First-principles data

With r²SCAN, we obtain for hexagonal Nb6CoSn2 [No. 189] a V/N of 18.2 Å^3/atom.